Crystal  Space group  Case  Method  Remark  Result  experiment
lithium cadmium phosphide Li4CdP2  R-3m, no. 166  -  DFT (PBE)  -  energy of formation -0.56 eV/atom  -
(101) L10 PdPt surface  -  11.4 Å film  DFT (PBEsol)  doubtful: it includes the strain energy of another functional's geometry  surface energy 1.84 J/m2  -
AlN  F-43m  (110) surface, 6.2 Å film  HSE06@PBE  -  ionization energy 6.64 eV  AlN (P63mc): ionisation energy 9.5 eV (air-exposed epitaxial film, unchanged after sputter and anneal, synchrotron ARUPS)
(110) chalcopyrite cadmium silicon arsenide surface  I-42d, no. 122  4.2 Å film  DFT-LDA  -  electron affinity 4.38 eV  CdSiAs2 (chalcopyrite, I-42d): electron affinity 3.85 eV
LiTiO2  I41/amd  (001) surface, 4.2 Å film  DFT (PBEsol)  -  surface energy 0.94 J/m2  -
Al5N2PAs2  R3m, no. 160  -  r2SCAN meta-GGA  -  calculated gap between filled and empty levels 0.000 eV  -
hexagonal zinc sulfide  -  -  PBE+D4  doubtful: it includes the strain energy of another functional's geometry  energy of formation -0.90 eV/atom  ZnS (sphalerite, F-43m): formation enthalpy -206 kJ/mol (298 K)
strontium zirconium nitride SrZrN2  R-3m, no. 166  neutral V_Sr defect, 28-atom cell, from the pure elements  PET-OMat-S (machine-learned potential)  -  defect formation energy 3.77 eV  -